Simulation summary

| Crystal | Case | Theory | Remark | log10 of the ZPE-corrected forward rate constant in s⁻¹ at 125 °C | log10 of the ZPE-corrected forward rate constant in s⁻¹ at 400 °C | log10(k_rev/s⁻¹) with zero-point energy correction at 125 °C | log10(k_rev/s⁻¹) with zero-point energy correction at 400 °C |
|---|---|---|---|---|---|---|---|
| C DB with three Si nearest neighbours near the interface of SiO2/4H-SiC, polar faces | 0.8 Å into the 4H-SiC from interface 2, the C face, (000-1), of 4H-SiC against SiO2, total charge 0, reaction: C• + NH3 → C-NH2 + H | HSE06 + transition-state theory with a kT/h prefactor | one path at one site in one model; not checked against measurements | -7.9 | 0.8 | 1.7 | 6.5 |